DFT results

DFT-HSE06 gives Au₂BaSiS₄ (I222) a calculated direct band gap of 2.11 eV. Meep, on r2SCAN+D4 predicts that Sb₄Te₂Se (R3̄m) has a wire-grid PER at 193 nm of 6.2 dB and a wire-grid polarizer transmittance at 193 nm of 20 %. DFT-r2SCAN predicts that CrVC (P2₁2₁2) (remark: the magnetic order is undecided) has a net magnetic moment μ of 0.00 μB/atom. DFT-r2SCAN predicts that Cs3SCl (Pnma) has a B0 of 12 GPa. DFT-r2SCAN predicts that ZnTi₄N₂ (Cmcm) has an E_form of -1.28 eV atom⁻¹. DFT-r2SCAN predicts that Zr5Cu6 (Cmmm) has an E_form of -0.12 eV atom⁻¹. a learned potential, harmonic, on a structure that the potential relaxed and DFT didn't predicts that Hf₂CN₄ (P3̄m1) has a lowest zone-center optical phonon frequency (MLIP, imaginary shown as negative) of 116 cm^-1, a ML-potential frequency of the top Gamma-point phonon excluding the LO shift of 2093 cm^-1, a phonon ω_min over cell-doubling q (ML potential, < 0 if imaginary) of 15 cm^-1, a frequency of the most unstable phonon mode with a machine-learned interatomic potential (negative, or 0 if all modes are stable) of 0 cm^-1, a highest phonon frequency from a machine-learned interatomic potential of 2278 cm^-1 and an average vibrational frequency calculated with a machine-learned force field of 497 cm^-1. When ZnTe (F-43m) is measured, the thermal conductivity is 0.18 W/(cm K) (cubic, 300 K). DFT-r2SCAN predicts that cubic ZnTe (temperature: 300) has a r2SCAN-BTE phonon thermal conductivity at room temperature, maximised over all directions of 19.19 W/m-K, a mean κ_lat at room temperature with no phonon–isotope scattering (r2SCAN phonon BTE) of 20.02 W/m-K, a Γ_4ph/Γ_total of heat-carrying phonons at room temperature (r2SCAN, BTE) of 23.4 %, a mean free path above which phonons carry half of the heat at room temperature (Boltzmann transport, r²SCAN) of 464.2 nm, a r2SCAN-BTE κl ∥ a at room temperature of 19.19 W/m-K and a r2SCAN lattice thermal conductivity κL in the b direction at room temperature from the phonon Boltzmann equation of 19.19 W/m-K. r2SCAN, from the Fermi surface predicts that Sr₄Te₃ (R3̄m) has a ⟨ħω_p⟩ of 1.13 eV. r2SCAN+rVV10 gives GaCdAgTe₃ (110) (Cc) a surface energy σ of 0.43 J/m^2. DFT-r2SCAN predicts that Sb₃Te₂ (P3̄m1) has a shear modulus G of 17 GPa and a Young's modulus of 42 GPa. r2SCAN+U predicts that pseudobrookite Ti₂MgO₅ (temperature: 300, carriers: holes, doping: 19) has a thermoelectric power factor (PF) anisotropy ratio, best/worst axis, with hole doping optimized for the best axis (AMSET, T = 300 K) of 2.7, a ZT_max (p-type, T = 300 K, κph assumed) of 0.38, a hole deformation potential of 2.4 eV, an ε∞ (AMSET input) of 4.6 and a low-frequency dielectric constant used as input to AMSET of 21.2.